Calculations on the gas-phase dissociative ionization e⁻ + Zr(OH)4 → Zr(OH)3 + OH⁺ + 2 e⁻ with PBE0-D3(BJ)//ωB97X-D3(BJ) (remark: not checked against measurements) yield a thermochemical threshold energy at 0 K of 18.18 eV. Calculations on the gas-phase dissociative electron attachment e⁻ + AlMe3(NH3) → AlMe2(NH3) + CH3⁻ with B2GP-PLYP-D3(BJ)//ωB97X-D3(BJ) (remark: not checked against measurements) yield a thermochemical threshold energy at 0 K of 3.66 eV. With ωB97M-V//ωB97X-D3(BJ), we obtain for the gas-phase dissociative ionization e⁻ + MoCpH2 → MoCpH + H⁺ + 2 e⁻ (remark: not checked against measurements; a ground state's spin is unsure) a thermochemical threshold energy at 0 K of 16.26 eV. Calculations on the gas-phase dissociative electron attachment e⁻ + HfCp2Cl2 → HfCpCl2⁻ + Cp with ωB97M-V//ωB97X-D3(BJ) (remark: not checked against measurements; a ground state's spin is unsure) yield a thermochemical threshold energy at 0 K of 3.29 eV. With r²SCAN-D4//ωB97X-D3(BJ), we obtain for the dissociation of an isolated TaH2Cl molecule into TaH2 and Cl⁻ upon capture of a free electron (remark: not checked against measurements; a ground state's spin is unsure) a thermochemical threshold energy at 0 K of 1.70 eV. Calculations on Ni(CO)3⁻ formation from gaseous Ni(CO)4 by electron-induced dipolar dissociation with loss of CO⁺ with ωB97M-V//ωB97X-D3(BJ) (remark: not checked against measurements) yield a thermochemical threshold energy at 0 K of 14.30 eV. With B2GP-PLYP-D3(BJ)//ωB97X-D3(BJ), we obtain for the gas-phase dissociative electron attachment e⁻ + MoO2Cl(OMe) → MoO2(OMe) + Cl⁻ (remark: not checked against measurements) a thermochemical threshold energy at 0 K of 0.93 eV. With B2GP-PLYP-D3(BJ)//ωB97X-D3(BJ), we obtain for the process e⁻ + Mg(OH)2 → Mg(OH)⁻ + OH (DEA, gas phase) (remark: not checked against measurements) a thermochemical threshold energy at 0 K of 3.58 eV. Calculations on the reaction AlFCl2(g) + e⁻ → AlFCl⁺(g) + Cl(g) + 2e⁻ with PBE0-D3(BJ)//ωB97X-D3(BJ) (remark: not checked against measurements) yield a thermochemical threshold energy at 0 K of 13.15 eV. Calculations on the gas-phase dissociative ionization e⁻ + AlMeCl → AlMe⁺ + Cl + 2 e⁻ with B2GP-PLYP-D3(BJ)//ωB97X-D3(BJ) (remark: not checked against measurements) yield a thermochemical threshold energy at 0 K of 11.29 eV. Calculations on the gas-phase dissociative electron attachment e⁻ + n-Si4H10 → SiH3SiHSiH2SiH3⁻ + H (parent molecule: tetrasilane) with B2GP-PLYP-D3(BJ)//ωB97X-D3(BJ) (remark: not checked against measurements) yield a thermochemical threshold energy at 0 K of 1.39 eV. Calculations on the gas-phase dissociative electron attachment e⁻ + IrS3 → IrS2⁻ + S with ωB97M-V//ωB97X-D3(BJ) (remark: not checked against measurements; spin-contaminated) yield a thermochemical threshold energy at 0 K of 0.48 eV. Calculations on the IrF3 + H⁺ + 2e⁻ channel in the electron ionization of gas-phase IrHF3 with CCSD(T)//ωB97X-D3(BJ) (remark: not checked against measurements) yield a thermochemical threshold energy at 0 K of 16.09 eV. With r²SCAN-D4//ωB97X-D3(BJ), we obtain for the polar dissociation of an isolated AlH2(SiH3) molecule to AlH2⁺ and SiH3⁻ by electron impact (remark: not checked against measurements) a thermochemical threshold energy at 0 K of 8.75 eV. With PBE0-D3(BJ)//ωB97X-D3(BJ), we obtain for the gas-phase ion-pair formation e⁻ + TaEtCl3 → TaEtCl2⁺ (rearranged) + Cl⁻ + e⁻ (remark: not checked against measurements) a thermochemical threshold energy at 0 K of 7.74 eV. With CCSD(T)//ωB97X-D3(BJ), we obtain for the gas-phase dissociative ionization e⁻ + C2H5Cl → CH3CHCl + H⁺ + 2 e⁻ (parent molecule: chloroethane) a thermochemical threshold energy at 0 K of 17.73 eV. With r²SCAN-D4//ωB97X-D3(BJ), we obtain for the gas-phase dissociative electron attachment e⁻ + HfH(iPr)3 → HfH(iPr)2 + iPr⁻ (remark: not checked against measurements) a thermochemical threshold energy at 0 K of 3.36 eV. With CCSD(T)//ωB97X-D3(BJ), we obtain for the gas-phase dissociative electron attachment e⁻ + Mg(OH)(OiPr) → Mg(OH)⁻ + OiPr (remark: not checked against measurements) a thermochemical threshold energy at 0 K of 3.09 eV. Calculations on the gas-phase dissociative electron attachment e⁻ + Y(EtCp)3 → Y(EtCp)2 + EtCp⁻ with PBE0-D3(BJ)//ωB97X-D3(BJ) (remark: not checked against measurements) yield a thermochemical threshold energy at 0 K of 2.29 eV. Calculations on the reaction HfCl2Br(g) + e⁻ → HfClBr⁺(g) + Cl(g) + 2e⁻ with CCSD(T)//ωB97X-D3(BJ) (remark: not checked against measurements) yield a thermochemical threshold energy at 0 K of 12.66 eV. Calculations on the process e⁻ + Ir(CO)2(NO) → Ir(CO)(NO)⁻ + CO (DEA, gas phase) with B2GP-PLYP-D3(BJ)//ωB97X-D3(BJ) (remark: not checked against measurements) yield a thermochemical threshold energy at 0 K of 0.61 eV. Calculations on the reaction In(NH3)(g) + e⁻ → In⁻(g) + NH3(g) with CCSD(T)//ωB97X-D3(BJ) (remark: not checked against measurements; an atom's spin-orbit lowering may be too small) yield a thermochemical threshold energy at 0 K of -0.07 eV. With r²SCAN-D4//ωB97X-D3(BJ), we obtain for the dissociation of an isolated SiH(NH2) molecule into Si(NH2) and H⁻ upon capture of a free electron (remark: not checked against measurements) a thermochemical threshold energy at 0 K of 2.38 eV. Calculations on the gas-phase ion-pair formation e⁻ + GaMe(OtBu) → Ga(OtBu)⁺ + CH3⁻ + e⁻ with r²SCAN-D4//ωB97X-D3(BJ) (remark: not checked against measurements) yield a thermochemical threshold energy at 0 K of 9.57 eV.